Calculated properties

Crystal  Case  Functional  Remark  Maximum harmonic wavenumber ν̃_max of the defect atoms, host held fixed [cm^-1]  Bader charge on that Cl atom [e]
Cl_i in a melt-quenched a-InGaZnO4 model, dT/dt = -3 K/ps during the quench  charge -1, as a chloride ion, with Cl bonded to Zn at 2.33 Å, Ga at 2.35 Å  r2SCAN  a learned potential made the glass  284  -0.64
one Cl atom replacing one O atom in amorphous In-Ga oxide (In:Ga atomic ratio 1:1)  charge +1, as a chloride ion, with Cl bonded to Ga at 2.37 Å, In at 2.51 Å, In at 2.57 Å  r2SCAN  a learned potential made the glass  295  -0.62